Co6Si2B in P-62m was studied in r²SCAN, where its imaginary part of the interband dielectric function averaged over 800–2500 nm equals 39.4, its mean absorption cross section per unit volume of a small sphere in water at wavelengths from 700 to 1350 nm equals 4.8 μm² per μm³ and its mean absorption cross section per unit volume of a small sphere in water at wavelengths from 400 to 700 nm equals 14.6 μm² per μm³. Within Meep, on r²SCAN, Fe3Ag in Pm-3m is found to have a wire-grid extinction ratio (ER) at λ = 365 nm of 25.6 dB and a wire-grid polarizer transmittance at 365 nm of 67 %. K3Se5 in P1 was studied in r²SCAN, where its D_calc equals 3.19 g/cm³, its ΔE vs. competing phases equals 51 meV atom⁻¹ and its cohesive energy per atom equals 2.75 eV/atom. AgIn3As2S2 in P-4m2 was studied in HSE06 with spin-orbit coupling where it matters, averaged at 300 K, over all directions, where its HSE06 mean hole effective mass m_h* equals 0.63 m_e. Ni3Cu5 in Cmmm was studied in OFR2, where its calculated bandgap energy equals 0.0 eV. Hg2BeTe3 in Imm2 was studied in r²SCAN, where its volume per atom equals 31 A^3/atom. Ti4GaSn in P-6m2 was studied in r²SCAN, where its charge-current spin polarization P_j (majority spin positive) equals -44 %, its smallest principal plasma frequency equals 1.84 eV, its maximum plasma frequency over all directions equals 2.80 eV, its ρ × λ equals 24.7 10⁻¹⁶ Ω m², its best-axis ρλ product equals 16.0 10⁻¹⁶ Ω m² and its ρ_0λ along the worst transport axis equals 34.0 10⁻¹⁶ Ω m². RbBe2(BO3)F2 in R32 was studied in r²SCAN+rVV10, where its rigidity modulus equals 40 GPa and its E equals 98 GPa. Within r²SCAN+rVV10, Sc2SeS2 in Immm is found to have a formation energy from the elements of -2.1 eV/atom. Within r²SCAN, Ag6RhF12 in R-3 (remark: the magnetic order is undecided) is found to have a max. atomic moment of 0.27 μ_B, a J_s of 0.13 T, a magnitude of the spin polarization at the Fermi level of 100 % and a magnetic energy difference ΔE = E_other − E_FM (lowest-energy other order) of 3 meV per magnetic atom. Within r²SCAN, Y2Sc2O in P4/mmm is found to have a volume per atom of 22 A^3/atom. MgTe in F-43m was studied in r²SCAN, where its formation energy from the elements equals -1.1 eV/atom. Experimentally, MgTe (phase not stated) has a formation enthalpy of -50 kcal/mol (298 K). Within r²SCAN, SrGe(PO4)2 in C2/m is found to have a B_0 of 87 GPa. Within PBEsol, with HSE06's band energies, ZnTe in F-43m (carriers: both) is found to have a μ_p along the axis of maximum hole mobility, from full matrix elements of 140 cm²/Vs, a p-type weighted mobility μ_p(m_d*/m_0)^(3/2) of 90 cm²/Vs, a hole momentum relaxation time of 39 fs, a p-type Seebeck coefficient magnitude predicted by that model for 10¹⁸ carriers/cm³ of 430 μV K⁻¹, an acoustic-phonon contribution to the hole resistivity, to the nearest 5% of 10 % and a hole density-of-states effective mass (HSE06 bands) of 0.75 m_e. Within r²SCAN, NdBiO3 in R3c is found to have a r2SCAN Boltzmann-transport lattice thermal conductivity κ_l along the best-conducting direction at 300 K of 3.32 W/(m K). NaZr2AsTe2 in P-3m1 was studied in r²SCAN, where its B_0 equals 56 GPa.